Calculated properties

* Ru(0001) (clean surface), reaction [C4H7O2]* + Ru(tmm)(CO)3 → [C4H7O2]Ru(tmm)(CO)2* + CO (Ru(tmm)(CO)3 = tricarbonyl(trimethylenemethane)ruthenium) at a full inhibitor layer of butanoic acid (bound by nPrCOOH → C4H7O2* + ½ H2; 6.3 per nm²), less one molecule per cell,, 1.57 nm² supercell: rev-vdW-DF2//r2SCAN+rVV10 (remark: not checked against measurements; from a constrained structure, not a true saddle) transition-state level, with the zero of energy at the separated reactants 5.13 eV, barrier height measured from the adsorbed state 5.42 eV
* a-SiO2 with an OH site density of 4.1 sites/nm², reaction O-H* + Y(MeCp)3 → O-Y(MeCp)2* + MeCpH (Y(MeCp)3 = tris(methylcyclopentadienyl)yttrium) at a full inhibitor layer of (dimethylamino)trimethylsilane (bound by SiMe3(NMe2) + H* → SiC3H9* + C2H7N; 2.8 per nm²), less one molecule per cell,, 1.45 nm² supercell: optB88-vdW//r2SCAN+rVV10 (remark: not checked against measurements; one patch of a glass that a learned potential made; the slab has a lower form) transition-state level, with the zero of energy at the separated reactants -0.41 eV, barrier height measured from the adsorbed state 0.86 eV, TS energy on the inhibited surface relative to that on the uninhibited surface, each at its best site 0.71 eV, E(adsorbed products) − E(separated reactants) -1.18 eV, energy of the separated products relative to the separated reactants -0.88 eV
* TiN(111) terminated by a full O overlayer where the next N plane would sit, with one H per three O, reaction Ru(PhEt)(Et-chd) → Ru(PhEt)* + Et-chd (with further changes of bonds; Ru(PhEt)(Et-chd) = (1-ethyl-1,4-cyclohexadiene)(ethylbenzene)ruthenium), 0.93 nm² supercell: r2SCAN+rVV10 (remark: this method missed its lab check on barriers; from a constrained structure, not a true saddle) transition-state level, with the zero of energy at the separated reactants -0.10 eV
* W(110) (clean surface), reaction [C6H5N]H* + Ta(NtBu)(NMe2)3 → [C6H5N]Ta(NtBu)(NMe2)2* + HNMe2 (Ta(NtBu)(NMe2)3 = (tert-butylimido)tris(dimethylamido)tantalum) at a full inhibitor layer of aniline (bound by aniline → C6H6N* + ½ H2; 2.7 per nm²), 1.48 nm² supercell: rev-vdW-DF2//r2SCAN+rVV10 (remark: not checked against measurements) transition-state level, with the zero of energy at the separated reactants 0.53 eV, barrier height measured from the adsorbed state 1.37 eV, E(adsorbed products) − E(separated reactants) -0.25 eV, energy of the separated products relative to the separated reactants -0.37 eV
* amorphous HfO2 with 6.7 OH per nm², reaction O-H* + Hf(NEtMe)4 → O-Hf(NEtMe)3* + HNEtMe (Hf(NEtMe)4 = tetrakis(ethylmethylamido)hafnium) at a full inhibitor layer of bis(dimethylamino)dimethylsilane (bound by SiMe2(NMe2)2 + H* → SiC4H12N* + C2H7N; 1.7 per nm²), 1.19 nm² cell: optB88-vdW//r2SCAN+rVV10 (remark: not checked against measurements; a surface atom is drawn up, over an unknown barrier; an unconfirmed saddle; one patch of a glass that a learned potential made) transition-state level, with the zero of energy at the separated reactants 0.40 eV, TS energy on the inhibited surface relative to that on the uninhibited surface, each at its best site 2.58 eV
* clean C54-TiSi2(001), reaction Hf(MeCp)2Me2 → Hf(MeCp)2Me* + Me* (Hf(MeCp)2Me2 = dimethylbis(methylcyclopentadienyl)hafnium), 1.57 nm² supercell: optB88-vdW//r2SCAN+rVV10 (remark: r2SCAN+rVV10 missed its lab check on barriers; its electronic state is in doubt; the saddle may be that of another motion; the slab has a lower form) transition-state level, with the zero of energy at the separated reactants -1.18 eV
* clean TiC(100), reaction [C4H9S]* + Hf(NMe2)4 → NMe2* + [C4H9S]Hf(NMe2)3 (Hf(NMe2)4 = tetrakis(dimethylamido)hafnium) at a full inhibitor layer of butanethiol (bound by BuSH → C4H9S* + H*; 2.5 per nm²), 1.21 nm² supercell: optB88-vdW//r2SCAN+rVV10 (remark: not checked against measurements; from a constrained structure, not a true saddle; the true top may be higher) transition-state level, with the zero of energy at the separated reactants 0.10 eV, barrier height measured from the adsorbed state 1.30 eV
* amorphous Al2O3 with 7.2 OH per nm², reaction O-H* + SiMe2Cl2 → O-SiMe2Cl* + HCl (SiMe2Cl2 = dichlorodimethylsilane), 1.11 nm² cell: r2SCAN+rVV10 (remark: this method missed its lab check on barriers; a lower path may exist; an adduct forms first, over the path's highest saddle; one patch of a glass that a learned potential made; the slab has a lower form) transition-state energy (relative to the separated reactants, after an earlier step) -0.92 eV, transition-state energy of an earlier step on adsorption (relative to the separated reactants) -0.26 eV
* wurtzite ZnO(0001) surface hydroxylated with 5.6 OH/nm² at bridging sites, reaction O-H* + HfCl4 → O-HfCl3* + HCl at a full inhibitor layer of butanethiol (bound by BuSH + OH* → C4H9S* + H2O; 5.5 per nm²), less one molecule per cell,, 1.44 nm² supercell: optB88-vdW//r2SCAN+rVV10 (remark: not checked against measurements; from a constrained structure, not a true saddle; the polar slab has an unscreened field; the top may be a constrained point on the way into the layer) transition-state level, with the zero of energy at the separated reactants -0.15 eV, TS energy on the inhibited surface relative to that on the uninhibited surface, each at its best site 2.45 eV
* Mo(110) (clean surface), reaction [C6H12BO2]* + MoO2Cl2 → Cl* + [C6H12BO2]MoO2Cl* at a full inhibitor layer of pinacolborane (bound by HBpin → BC6H12O2* + ½ H2; 2.6 per nm²), 1.54 nm² supercell: r2SCAN+rVV10 (remark: not checked against measurements; the top may be a constrained point on the way into the layer) transition-state level, with the zero of energy at the separated reactants -0.01 eV
* Cu(111) (clean surface), reaction [C5H4N]* + HfCp2Me2 → Me* + [C5H4N]Hf(C5H5)2Me* (HfCp2Me2 = bis(cyclopentadienyl)dimethylhafnium) at a full inhibitor layer of pyridine (bound by pyridine → C5H4N* + ½ H2; 4.7 per nm²), 1.48 nm² supercell: rev-vdW-DF2//r2SCAN+rVV10 (remark: not checked against measurements; from a constrained structure, not a true saddle) transition-state level, with the zero of energy at the separated reactants 4.76 eV, barrier height measured from the adsorbed state 5.29 eV
* (NH2 + H)/Si(100)-(2×1) (1 NH2 and 1 H per dimer, all NH2 on the same side of the row), reaction [C4H9S]* + Ru(EtCp)2 → EtCp* + [C4H9S]Ru(EtCp) (Ru(EtCp)2 = bis(ethylcyclopentadienyl)ruthenium) at a full inhibitor layer of butanethiol (bound by BuSH + NH2* → C4H9S* + NH3; 3.4 per nm²), 1.18 nm² supercell: HSE06-D3(BJ)//r2SCAN+rVV10 (remark: not checked against measurements; from a constrained structure, not a true saddle) transition-state level, with the zero of energy at the separated reactants 4.52 eV, barrier height measured from the adsorbed state 5.22 eV
* hydroxylated monoclinic ZrO2(-111), with 4.5 bridging OH per nm², carrying the product of O-H* + Ru(EtCp)(dmpd) → O-Ru(EtCp)* + Hdmpd, reaction Ru(EtCp)* + H2 → RuH(EtCp)* + H* (with that H on an atom that held the fragment), 1.33 nm² supercell: ωB97M-V//r2SCAN+rVV10 (remark: not checked against measurements; a barrierless path may exist; the reference surface relaxed to a lower form; the surface rearranged as it relaxed) transition-state level, with the zero of energy at the separated reactants 0.41 eV, largest step barrier relative to a minimum on the path 0.58 eV
* Pt(111) (clean surface), reaction Ru(dmpd)2 → Ru(dmpd)* + dmpd* (Ru(dmpd)2 = bis(2,4-dimethylpentadienyl)ruthenium), 1.07 nm² supercell: r2SCAN+rVV10 (remark: this method missed its lab check on barriers; a higher saddle may lie on the way; an unconfirmed saddle; its electronic state is in doubt) transition-state level, with the zero of energy at the separated reactants -1.19 eV
* bare Co(0001), reaction HfCp2Cl2 → C10H9Cl2Hf* + H* (by C-H scission; HfCp2Cl2 = dichlorobis(cyclopentadienyl)hafnium), 0.84 nm² cell: r2SCAN+rVV10 (remark: this method missed its lab check on barriers) transition-state level, with the zero of energy at the separated reactants -1.11 eV
* NH2/NH-terminated amorphous Si3N4 (4.3 NH2/nm², 4.3 NH/nm²), reaction [C8H18O3P]* + Mo(CO)6 → [C8H18O3P]Mo(CO)5* + CO at a full inhibitor layer of octylphosphonic acid (bound by OctPO3H2 + NH2* → PC8H18O3* + NH3; 4.3 per nm²), less one molecule per cell,, 1.16 nm² supercell: rev-vdW-DF2//r2SCAN+rVV10 (remark: not checked against measurements; its edge-sharing tetrahedra may be unusually reactive; one patch of a glass that a learned potential made; the reference layer relaxed to a lower form; the slab has a lower form) transition-state level, with the zero of energy at the separated reactants 1.66 eV, barrier height measured from the adsorbed state 2.09 eV, E(adsorbed products) − E(separated reactants) 0.85 eV, energy of the separated products relative to the separated reactants 0.86 eV
* pristine Si–Co–Si trilayer-terminated CoSi2(111), reaction Hf(NMe2)4 → Hf(NMe2)3* + NMe2* (Hf(NMe2)4 = tetrakis(dimethylamido)hafnium) at a full inhibitor layer of (dimethylamino)trimethylsilane (bound by SiMe3(NMe2) → SiC5H14N* + H*; 2.7 per nm²), 1.10 nm² supercell: optB88-vdW//r2SCAN+rVV10 (remark: not checked against measurements; a surface atom is drawn up, over an unknown barrier; from a constrained structure, not a true saddle) transition-state level, with the zero of energy at the separated reactants 3.27 eV, barrier height measured from the adsorbed state 4.26 eV, TS energy on the inhibited surface relative to that on the uninhibited surface, each at its best site 5.79 eV
* Si0.5Ge0.5(100) terminated with OH on the Si atom and H on the Ge atom of every dimer, on alternate sides of the row, reaction Ge-H* + MoOCl4 → Ge-(MoOCl4·H)*, 1.22 nm² supercell: r2SCAN+rVV10 (remark: this method missed its lab check on barriers; one random arrangement of the alloy) transition-state level, with the zero of energy at the separated reactants -0.48 eV
* amorphous MoO3 with 4.1 OH per nm² (a model of molybdenum's native oxide), carrying the product of O-H* + Mo(NMe2)4 → O-Mo(NMe2)3* + HNMe2, reaction Mo(NMe2)3* + H2 → MoH(NMe2)2* + HNMe2, 1.46 nm² cell: rev-vdW-DF2//r2SCAN+rVV10 (remark: not checked against measurements; a spin crossing wasn't calculated; its electronic state is in doubt; one patch of a glass that a learned potential made; the precursor's own reaction is doubtful) transition-state level, with the zero of energy at the separated reactants 0.84 eV
* model of the native oxide film on cobalt, wurtzite CoO(0001) with bridging OH at a surface density of 5.7 nm⁻², reaction [C2H5O]* + Hf(NMe2)4 → NMe2* + [C2H5O]Hf(NMe2)3 (Hf(NMe2)4 = tetrakis(dimethylamido)hafnium) at a full inhibitor layer of ethanol (bound by EtOH + OH* → C2H5O* + H2O; 5.7 per nm²), 1.40 nm² supercell: optB88-vdW//r2SCAN+rVV10 (remark: not checked against measurements; an unconfirmed saddle; this method nearly closes the oxide's gap) transition-state level, with the zero of energy at the separated reactants 1.20 eV, barrier height measured from the adsorbed state 2.08 eV
* disordered RuO2 layer on Ru(0001), with 3.8 OH per nm² (a model of ruthenium's native oxide), reaction [C4H9S]* + Hf(NMe2)4 → NMe2* + [C4H9S]Hf(NMe2)3 (Hf(NMe2)4 = tetrakis(dimethylamido)hafnium) at a full inhibitor layer of butanethiol (bound by BuSH + OH* → C4H9S* + H2O; 3.8 per nm²), less one molecule per cell,, 1.57 nm² cell: optB88-vdW//r2SCAN+rVV10 (remark: not checked against measurements; from a constrained structure, not a true saddle; its electronic state is in doubt; one patch of a glass that a learned potential made; the reference layer relaxed to a lower form; the true top may be higher) transition-state level, with the zero of energy at the separated reactants -1.11 eV
* clean distorted cubic-phase TaN(100), reaction MoCl5 → MoCl4* + Cl* at a full inhibitor layer of pyridine (bound by pyridine → C5H4N* + ½ H2; 5.2 per nm²), 1.54 nm² supercell: optB88-vdW//r2SCAN+rVV10 (remark: not checked against measurements; from a constrained structure, not a true saddle; its electronic state is in doubt; the ideal slab's distortion is peculiar to this cell; the reference layer relaxed to a lower form) transition-state level, with the zero of energy at the separated reactants -1.15 eV, TS energy on the inhibited surface relative to that on the uninhibited surface, each at its best site 5.59 eV